compound  space group  system  method  remark  substitution energy [eV]
Nb4IrPd3Si4  Pm  Ga substituting for Si (site 4 of 4), 1 in 8  SevenNet-l3i5 (machine-learned potential)  -  0.89
Al3As3In4P4  Cm  Se-for-As substitution (Se_{As}) (site 2 of 3), 1 in 9  SCAN+rVV10  doubtful: it includes the strain energy of another functional's geometry  0.41
hexagonal-diamond Ge  P63/mmc  Br substituting for Ge, 1 in 48  PBEsol  -  1.91
stannite Cu2CdSnS4  I-42m  Mn substituting for Sn, 1 in 4  r2SCAN  -  -0.55
ordered InP0.125As0.375Sb0.5  Pmm2  Mg-for-In substitution (Mg_{In}) (site 8 of 8), 1 in 16  r2SCAN  doubtful  0.08
Mg2NbO6Sc  R3  Ru-for-Nb substitution (Ru_{Nb}), 1 in 4  TM  doubtful: it includes the strain energy of another functional's geometry  6.71
In2CrAlO6  R3  Hg substituting for Al, 1 in 4  r2SCAN  -  8.94
In3GaAl2N6  C2  Zn substituting for Al, 1 in 8  MACE-MPA-0 (machine-learned potential)  -  3.26
In4AlN5  R3m  O substituting for N (site 5 of 5), 1 in 15  r2SCAN  doubtful  -2.31
Al3AsP2  P-4m2  Si-for-Al substitution (Si_{Al}) (site 4 of 4), 1 in 24  PET-OMat-S (machine-learned potential)  -  1.08
LiNi2Si  Fm-3m  Ge substituting for Si, 1 in 8  r2SCAN  -  0.65
SrZn5  P6/mmm  Ga-for-Zn substitution (Ga_{Zn}) (6-fold site), 1 in 30  PBEsol  -  -0.12